Calculated properties

Li2W4O8I3Br7 in P-1 | G0W0 with spin-orbit coupling | theoretical band gap: 1.20 eV
CdBe5Se6 in P-4m2, (201) surface | r²SCAN (remark: may be polar) | surface energy: 0.58 J/m2
KBO2 in R-3c, rhombohedral, wavelength: 200, thickness: 1200, diameter: 40, bias: 3, gap: HSE06, bands: semilocal | AMSET (on r2SCAN's bands) | mobility of electrons in the photodiode: 12.0 cm²/(V s) | mobility of holes in the photodiode: 0.8 cm²/(V s)
Sm2Te3 in Pnma, orthorhombic | HSE06+D3 (remark: 4f moments left out) | magnetic moment: 0.00 μB/atom
MgAl8O12(NO3)2 in P-3, trigonal | BSE on r2SCAN | linear dichroism of the N K edge: 21.10 Mb | depth of the N K edge's first peak under the conduction band by the Bethe-Salpeter equation: 6.0 eV
Ti3CN2 in Immm, orthorhombic | PBEsol | resistivity at 300 K: 13.4 μΩ cm
Mg4Ni6Ge2O12(AsO4) in Cm, monoclinic | r²SCAN | volume: 9.9 Å³/atom
DyTaON2 in Pna2_1, orthorhombic, gap: HSE06, wavelength: 193, period: 100, width: 30, height: 150 | an index that was given by hand (remark: a lower bound, with an index that was given by hand) | wire-grid extinction ratio at 193 nm: 64.4 dB
La2BeO4 in Pnma, orthorhombic | r²SCAN (remark: without LO-TO splitting) | highest zone-center phonon: 759 cm-1
Mg2Hg in P6_222, hexagonal | r2SCAN, from the optical spectrum | plasma energy of the free electrons: 5.64 eV
KMgAlP2 in P2/m, monoclinic | HSE06 | volume: 23.3 Å³/atom
AlBO3 in P6322, temperature: 300, grain: 20 | Boltzmann equation in the hybrid HSE06 | mean lattice thermal conductivity at 300 K by the Boltzmann equation in HSE06: 28.36 W/(m K) | lattice thermal conductivity in its worst direction at 300 K by the Boltzmann equation in HSE06: 27.83 W/(m K) | ratio of the best direction's lattice thermal conductivity to the worst's at 300 K by the Boltzmann equation in HSE06: 1.06 | mean width of the phonons, as a share of their frequency, at 300 K by the Boltzmann equation in HSE06: 0.72 % | share of the lattice thermal conductivity that is tunnelling between modes at 300 K by the Boltzmann equation in HSE06: 1.45 % | mean lattice thermal conductivity in HSE06 at 300 K in grains of 20 nm: 11.8 W/(m K)
Cs2CdGeI6 in Fm-3m, cubic, at: L | a learned potential, harmonic, on a structure that the potential relaxed and DFT didn't | lowest optical phonon at Γ (negative if imaginary) by a learned potential: -17 cm⁻¹ | highest phonon at Γ without the LO shift by a learned potential: 136 cm⁻¹ | lowest phonon among the waves that double the cell (negative if imaginary) by a learned potential: -26 cm⁻¹ | most imaginary phonon (negative, or 0 if there is none) by a learned potential: -26 cm⁻¹ | top of the phonon spectrum by a learned potential: 155 cm⁻¹ | lowest phonon at L (negative if imaginary) by a learned potential: -26 cm⁻¹
Ta2Mo4C3N3 in Amm2, orthorhombic | the Boltzmann equation for a metal (on r2SCAN's electron-phonon coupling, with PBEsol's spin-orbit correction) | mean free path of electrons at 300 K in r2SCAN, with any correction for spin-orbit coupling: 31.1 nm | phonon-limited resistivity at 300 K in r2SCAN, with any correction for spin-orbit coupling: 11.20 μΩ cm | resistivity at 300 K of a square wire 8 nm wide in r2SCAN, with any correction for spin-orbit coupling: 19.1 μΩ cm | Drude lifetime of the electrons at 300 K in r2SCAN, with any correction for spin-orbit coupling: 55.0 fs | ratio of the highest to the lowest resistivity by direction in r2SCAN, with any correction for spin-orbit coupling: 4.04 | phonon-limited resistivity at 300 K along the best direction in r2SCAN, with any correction for spin-orbit coupling: 7.55 μΩ cm
CaSi4(CN2)3N4 in P2, monoclinic | PBE0 | magnetic moment: 0.00 μB/atom
BiAsO3 in R3c, rhombohedral | PBE0 | formation energy: -1.12 eV/atom
Cu3Sn2Sb in P6_3/mmc, hexagonal, start: r²SCAN | G0W0 from r2SCAN | lifetime of electrons at 2 eV by G0W0: 11.8 fs | inelastic mean free path of electrons at 2 eV by G0W0: 11.0 nm | lifetime of holes at 2 eV by G0W0: 12.8 fs | inelastic mean free path of holes at 2 eV by G0W0: 9.1 nm | inelastic mean free path of electrons at 5 eV by G0W0: 2.8 nm
Cu3GeSe4 in I-42m, (102) surface | r²SCAN | surface energy: 0.48 J/m2
CaCu5-type YCu5 | r²SCAN | formation energy: -0.19 eV/atom
GeV2O7 in C2/c, monoclinic | Meep, on r2SCAN+U with the gap of HSE06 | wire-grid extinction ratio at 248 nm: 45.4 dB | wire-grid transmittance at 248 nm: 42 %
K3Tc4O12 in Im-3m, cubic | r2SCAN+rVV10 | volume: 11.9 Å³/atom
LaCu2O4 in Cmmm | r²SCAN | volume: 13.4 Å³/atom
α-Ta5Si3 (310) in I4/mcm, tetragonal | r²SCAN | work function: 4.12 eV
BiSb7O19 in Pc, monoclinic | HSE06 | theoretical band gap: 1.62 eV